First-principles data

Formula; System; Method; Remark; ²⁷Al nuclear quadrupole coupling constant (NQCC) [MHz]; Spin density integrated over the atom's Voronoi cell [electrons]
corundum (Al₂O₃); Ge–vacancy defect pair (Ge_Al–V_Al), charge 0, spin 1, about C1 symmetry, nucleus: Al with 6 O at 1.82 to 1.99 Å, 1.94 Å from the atom with the most spin; PBEsol on HSE06 geometries; the ground state is unsure; 3.46; -0.003
wurtzite AlN; As dopant on a N site (As_N), charge +2, spin 1, about Cs symmetry, nucleus: Al with 4 N at 1.85 to 2.15 Å, 1 As at 2.49 Å and 3 Al at 2.62 Å, 2.49 Å from the atom with the most spin; DD-PBE0 on HSE06 geometries; -; 16.1; 0.044